Computed values

1. MoPt2-type VNi2 (001), thickness t = 11.4 Å: DFT-LDA density of electronic states g(E) within roughly 0.2 eV on either side of the Fermi level 1.142 states/eV per atom
2. vacancy-ordered double perovskite Cs2WCl6 (110) (Fm-3m), thickness t = 3.6 Å: r2SCAN meta-GGA density of electronic states g(E) within roughly 0.2 eV on either side of the Fermi level 1.741 states/eV per atom
3. 2H-TaS2 (P63/mmc), sheet, 1 layer: PBE+D3(BJ) density of electronic states g(E) within roughly 0.2 eV on either side of the Fermi level 0.742 states/eV per atom
4. tetragonal AgCoAl (110) (I4mm), thickness t = 8.2 Å: GGA-PBEsol density of electronic states g(E) within roughly 0.2 eV on either side of the Fermi level 0.820 states/eV per atom
5. TaAsCl (R3m), sheet, 1 layer: PBE+D3(BJ) density of electronic states g(E) within roughly 0.2 eV on either side of the Fermi level 0.478 states/eV per atom
6. CdI2-type FeBr2, two-dimensional (2D) nanosheet, 3 ML: rev-vdW-DF2 density of electronic states g(E) within roughly 0.2 eV on either side of the Fermi level 0.954 states/eV per atom, spin polarization near the Fermi level -100 %, largest atomic spin magnetic moment 3.452 μB
7. 2H-NbS2, two-dimensional (2D) nanosheet, 1-layer: PBE+D2 density of electronic states g(E) within roughly 0.2 eV on either side of the Fermi level 0.859 states/eV per atom
8. BaScGeSi, film with its surfaces parallel to the (010) planes, ca. 8 Å thick, in the ordered crystal's own setting, outermost Ge sites occupied by Pb: GGA-PBE density of electronic states g(E) within roughly 0.2 eV on either side of the Fermi level 0.778 states/eV per atom
9. FeNiB2 (Amm2), (010) surface, 8.7 Å film: GGA-PBE density of electronic states g(E) within roughly 0.2 eV on either side of the Fermi level 0.520 states/eV per atom, spin polarization near the Fermi level -17.09 %, largest atomic spin magnetic moment 2.054 μB
10. rutile MoO2 (P42/mnm): GGA-PBEsol (remark: doubtful) density of electronic states g(E) within roughly 0.2 eV on either side of the Fermi level 0.535 states/eV per atom
11. trigonal BiVC2 (P3m1), two-dimensional (2D) nanosheet, 1-layer: vdW-DF-cx density of electronic states g(E) within roughly 0.2 eV on either side of the Fermi level 0.533 states/eV per atom
12. rutile CrO2 (100), thickness t = 11.0 Å: GGA-PBEsol density of electronic states g(E) within roughly 0.2 eV on either side of the Fermi level 0.350 states/eV per atom, spin polarization near the Fermi level 99.80 %, largest atomic spin magnetic moment 2.192 μB
13. 4H hexagonal Ag (0001), thickness t = 7.3 Å: GGA-PBE density of electronic states g(E) within roughly 0.2 eV on either side of the Fermi level 0.302 states/eV per atom
14. trigonal MnFeNi (P3m1): r2SCAN meta-GGA density of electronic states g(E) within roughly 0.2 eV on either side of the Fermi level 1.198 states/eV per atom, average band velocity magnitude at EF 2.916 10⁵ m/s
15. rhombohedral Sn4C3Ge (R3m): GGA-PBE density of electronic states g(E) within roughly 0.2 eV on either side of the Fermi level 0.197 states/eV per atom
16. PdNiGe (P4/nmm), (100) surface, 9.0 Å film: r2SCAN meta-GGA density of electronic states g(E) within roughly 0.2 eV on either side of the Fermi level 0.309 states/eV per atom